Crystal  Symmetry  Case  Functional  Remark  Result
trigonal MnScPaO₆  P312  -  r2SCAN+U  -  formation energy relative to the convex hull 54 meV per atom; density 6.58 g/cm3; formation enthalpy with spin-orbit coupling -3.237 eV per atom
orthorhombic Ti₇Zn₂In₃  Fmmm  -  DFT-r2SCAN  -  G 47.1 GPa; Young's modulus E 123 GPa; Poisson's ratio 0.30; density 6.29 g/cm3; bulk modulus −V(∂P/∂V) 102 GPa; elastic anisotropy (universal index) 3.7
monoclinic LiNiPaSe₃  P2₁/m  -  DFT-r2SCAN  -  electron density-of-states effective mass 23 m0; CB effective density of states at 300 K 2.8e+21 cm^-3; energy difference between the first and second conduction bands 0.00 eV; hole effective mass 8.3 m0; hole DOS mass mdh 11 m0; effective density of states at the valence band edge at 300 K 9.7e+20 cm^-3
hexagonal Ca₂Pd  P6̄2m  -  DFT-r2SCAN  -  imaginary dielectric function ε2 (interband only) at 3 eV 5.1; imaginary dielectric function ε2 (interband only) at 5 eV 4.1
monoclinic SrSiN₂  P2₁/c  -  DFT-r2SCAN  -  electron effective mass 0.46 m0
Cu3VTe3Se  R3m  -  r2SCAN + SOC  -  Eg (r2SCAN+SOC) 0.60 eV
Ra3HgNb2O9  P-3m1  -  DFT-r2SCAN  -  minimum niobium–oxygen bond distance d_min 1.91 Å; minimum mercury–oxygen bond distance d_min 2.34 Å; minimum radium–oxygen bond distance d_min 2.95 Å
orthorhombic SrYCuS₃  Cmcm  -  DFT-r2SCAN  -  electron density-of-states effective mass 0.72 m0; CB effective density of states at 300 K 1.5e+19 cm^-3; energy difference between the first and second conduction bands 0.44 eV; hole effective mass 1.1 m0; hole DOS mass mdh 1.3 m0; effective density of states at the valence band edge at 300 K 3.8e+19 cm^-3
tetragonal MnPaGe₂O₈  I4̄m2  -  r2SCAN+U  -  average QTAIM charge of Mn 1.92 e; average QTAIM charge of Pa 3.12 e; average QTAIM charge of Ge 2.46 e; average QTAIM charge of O -1.25 e
monoclinic Co₅(TeO₃)₄Br₂  C2/c  -  r2SCAN+U+rVV10  -  average atomic basin volume of cobalt from Bader analysis 9.7 Å³; average atomic basin volume of tellurium from Bader analysis 20.3 Å³; average atomic basin volume of bromine from Bader analysis 34.8 Å³; average atomic basin volume of oxygen from Bader analysis 13.1 Å³
monoclinic Sr₂Ag₂Sn  C2/c  tin-119 Mössbauer spectra  DFT-r2SCAN  -  isomer shift (IS) at the Sn site relative to CaSnO₃ or SnO₂ 1.80 mm/s; Sn Mössbauer ΔEQ -0.31 mm/s; zz component of the Sn electric-field-gradient tensor in its principal axis system 3.68 ×10²¹ V/m²; Sn quadrupolar asymmetry parameter ηQ 0.33
orthorhombic Ba₂Pt₃Ga  Pmm2  -  DFT-r2SCAN  -  5d-projected local density of states at the Fermi level per eV per barium atom 0.32; 5d-projected local density of states at the Fermi level per eV per platinum atom 0.39; 4s-projected local density of states at the Fermi level per eV per gallium atom 0.079; 4p-projected local density of states at the Fermi level per eV per gallium atom 0.54
Ba2SbI  R-3m  -  r2SCAN+rVV10  -  magnitude of e²qQ/h at the Sb site 64.0 MHz; highest nuclear quadrupole resonance frequency of antimony 19.2 MHz; zz component of the I electric-field-gradient tensor in its principal axis system -4.30 ×10²¹ V/m²; I quadrupolar asymmetry parameter ηQ 0.00; magnitude of e²qQ/h at the I site 71.5 MHz; highest nuclear quadrupole resonance frequency of iodine 21.4 MHz
tetragonal Ca₂NiAu₃Al₄  P4̄m2  -  DFT-r2SCAN  -  average atomic basin volume of calcium from Bader analysis 14.0 Å³; average atomic basin volume of nickel from Bader analysis 21.4 Å³; average atomic basin volume of gold from Bader analysis 35.1 Å³; average atomic basin volume of aluminum from Bader analysis 9.5 Å³
CsCl-type YbTl  -  -  DFT-r2SCAN  -  compression modulus 46 GPa
BaRh6Si4  P-6m2  -  DFT-r2SCAN  -  ρλ product along the least favorable axis 24.9 ×10⁻¹⁶ Ω m²
trigonal Ba₃InNb₂O₉  P3̄m1  -  DFT-r2SCAN  -  zz component of the In electric-field-gradient tensor in its principal axis system -0.87 ×10²¹ V/m²; In quadrupolar asymmetry parameter ηQ 0.00; magnitude of e²qQ/h at the In site 16.2 MHz; highest nuclear quadrupole resonance frequency of indium 2.69 MHz
BaCuGe  P213  -  DFT-r2SCAN  -  real part of the dielectric function at 633 nm 7.3; imaginary part of the dielectric function at 633 nm 16
tetragonal NaPuW₂O₈  I4̄  -  DFT-r2SCAN  -  magnetisation μ0M 0.36 T
tetragonal Pt₅ZnAs  P4/mmm  -  DFT-r2SCAN  -  average QTAIM charge of Pt -0.25 e; average QTAIM charge of Zn 0.85 e; average QTAIM charge of As 0.43 e
TaNi4Cu  F-43m  -  DFT-r2SCAN  metallic, and in good metals electrons carry most of the heat  carrier thermal conductivity at 300 K according to the Wiedemann–Franz law 23 W/(m·K); ratio of bulk to shear moduli (K/G) 2.16; P-wave velocity VP 5.78 km/s; transverse sound velocity 3.09 km/s; Debye-averaged speed of sound 3.45 km/s; θD 452 K; minimum lattice contribution to the thermal conductivity 1.3 W/(m·K)
tetragonal Sc₄MnAg₃  P4/mmm  -  DFT-r2SCAN  -  average QTAIM charge of Sc 1.48 e; average QTAIM charge of Mn -1.29 e; average QTAIM charge of Ag -1.54 e
Y2PdSb2  P63mc  -  r2SCAN+rVV10  -  imaginary dielectric function ε2 (interband only) at 0.5 eV 3.8; imaginary dielectric function ε2 (interband only) at 0.75 eV 4.8; imaginary dielectric function ε2 (interband only) at 1 eV 9.1; imaginary dielectric function ε2 (interband only) at 1.25 eV 21; imaginary dielectric function ε2 (interband only) at 1.5 eV 25; imaginary dielectric function ε2 (interband only) at 2 eV 18
SrAuAl6  P4/mmm  -  DFT-r2SCAN  -  mean imaginary dielectric constant ε₂ due to interband transitions at wavelengths of 800 to 2500 nm 28
trigonal RbNiScCl₆  P312  -  r2SCAN+U+rVV10  -  electron effective mass 22.00 m0
monoclinic RhPt₃B₂  Pm  -  DFT-r2SCAN  -  intensity reflection coefficient at 450 nm 44 %; intensity reflection coefficient at 550 nm 50 %; intensity reflection coefficient at 633 nm 50 %; intensity reflection coefficient at 650 nm 50 %
Ta3W4  I4/mmm  -  DFT-r2SCAN  -  average QTAIM charge of Ta 0.49 e; average QTAIM charge of W -0.37 e
hexagonal Mg₂Be₃(PO₄)₃(OH)·6H₂O  P6₃  -  r2SCAN shifted to the HSE06 gap  -  zero-frequency electronic refractive index 1.54; optical dielectric constant 2.37; RI at 589 nm 1.55; birefringence Δn at long wavelengths 0.005; birefringence (λ = 589 nm) 0.005; Abbe number Vd 92
monoclinic K₃CeNp₂S₆  C2/m  -  r2SCAN+rVV10  -  electron effective mass 0.54 m0
tetragonal GdLuCu₂O₂S₂  P4mm  -  DFT-r2SCAN  -  magnitude of e²qQ/h at the Lu site 1842 MHz; highest nuclear quadrupole resonance frequency of lutetium 395 MHz; zz component of the Cu electric-field-gradient tensor in its principal axis system 0.71 ×10²¹ V/m²; Cu quadrupolar asymmetry parameter ηQ 0.53; magnitude of e²qQ/h at the Cu site 3.77 MHz; highest nuclear quadrupole resonance frequency of copper 1.97 MHz
orthorhombic CaYGa  Cmcm  -  DFT-r2SCAN  -  formation energy from the elements -0.5 eV per atom
triclinic KTlFe₂Br₈  P1̄  -  r2SCAN+U+rVV10 shifted to the HSE06 gap  -  photon energy at which the direct absorption coefficient reaches 1 μm⁻¹ 3.02 eV; calculated absorption onset relative to the band gap 0.07 eV; photon energy at which the direct absorption coefficient reaches 10 μm⁻¹ 3.15 eV; α at 589 nm (direct transitions only) 0.00 per μm; ideal solar cell efficiency for a 0.5 μm thick absorber with direct absorption only 4.4 %